Calculated properties

formula; case; theory; remark; energy relative to the bulk rutile (P42/mnm) phase and free HF at 0 K [meV per cation]; energy of the crystal that it was cut from relative to the bulk rutile (P42/mnm) phase [meV per cation]
self-supporting (112)-cut sheet of tetragonal anatase (I41/amd) TiO2 made up of 6 layers of cations; 3 HF adsorbed on each surface per 29 Å² cell; LDA on r2SCAN+rVV10 geometries; "not checked against measurements; these methods wrongly put other TiO2 phases below rutile"; -430.9; -35.8